First-principles data

WMo2VS8 (Imm2), +2.25% shear strain between [001] and [010] by GFN1-xTB (tight binding) (remark: doubtful: it relaxed to a cell whose proportions differ from the given one's by over 8%) → electronic density of states near the Fermi level (within about 0.4 eV) 0.394 states/eV per atom, ΔE vs. the undeformed cell 0.131 meV per atom, shear stress 0.106 GPa
ScMn4Al8 (I4/mmm), +1% uniaxial strain along [100] by PBE → electronic density of states near the Fermi level (within about 0.4 eV) 0.669 states/eV per atom
intermetallic NbSn$_2$ (#70), in the unit cell of VSn$_2$ by PBE → electronic density of states near the Fermi level (within about 0.4 eV) 0.508 states/eV per atom
Sn3Si4C5Ge2 (Cm), at 1.5 GPa by PBE → electronic density of states near the Fermi level (within about 0.4 eV) 0.197 states/eV per atom
cobalt boride Co$_4$B$_3$ (#15), +3% [010] uniaxial strain, lateral dimensions fixed by PBEsol → electronic density of states near the Fermi level (within about 0.4 eV) 0.944 states/eV per atom, spin polarisation in the vicinity of the Fermi level -20.70 %, largest atomic spin magnetic moment 0.285 Bohr magnetons, ΔE vs. the undeformed cell 9.513 meV per atom, axial stress under uniaxial loading (tensile positive) 12.43 GPa
NiO (nickel monoxide), 2D sheet by PBEsol → electronic density of states near the Fermi level (within about 0.4 eV) 0.885 states/eV per atom, spin polarisation in the vicinity of the Fermi level -40.98 %, mean 2D Young's modulus 102.2 N/m, largest atomic spin magnetic moment 0.851 Bohr magnetons
CsHfF3 (Pm-3m) by SCAN → electronic density of states near the Fermi level (within about 0.4 eV) 0.817 states/eV per atom
rhodium iridium oxide RhIr$_3$O$_8$ (#65) by PBE → electronic density of states near the Fermi level (within about 0.4 eV) 0.492 states/eV per atom
hafnium cobalt germanide HfCo$_6$Ge$_6$ (#191), -2% [11$\bar{2}$0] uniaxial strain by PBEsol → electronic density of states near the Fermi level (within about 0.4 eV) 0.700 states/eV per atom, ΔE vs. the undeformed cell 4.719 meV per atom, axial stress under uniaxial loading (tensile positive) -5.981 GPa
Nb3P (I-42m), at 20 GPa by PBEsol (remark: doubtful: the average over energy may be far from the value at the Fermi level itself, and can even change the other way) → electronic density of states near the Fermi level (within about 0.4 eV) 0.791 states/eV per atom
strontium zirconium niobium oxide Sr$_3$Zr$_2$NbO$_9$ (#164), +2.25% [11$\bar{2}$0] uniaxial strain, lateral dimensions fixed by PBEsol (remark: doubtful) → electronic density of states near the Fermi level (within about 0.4 eV) 0.198 states/eV per atom
tantalum niobium nitride Ta$_2$NbN$_3$ (#44), ε$_{biax}$ = -1.2% in the (001) plane by PBEsol → electronic density of states near the Fermi level (within about 0.4 eV) 0.114 states/eV per atom, ΔE vs. the undeformed cell 6.862 meV per atom, avg. in-plane stress (+ = tension) -8.040 GPa